Computed values

| formula | space group | method | electron-phonon coupling strength calculated with r2SCAN for 0.05 added electrons per atom | ω_log (r2SCAN, electron doping of 0.05 e/atom) [meV] | superconducting Tc from an anisotropic r2SCAN calculation with 0.05 extra electrons/atom [K] | r2SCAN-calculated critical temperature for superconductivity at an electron doping level of 0.05 per atom [K] |
|---|---|---|---|---|---|---|
| hexagonal gallium(II) telluride | No. 194 | DFT (r2SCAN) | 0.41 | 8.8 | 0.5 | 0.4 |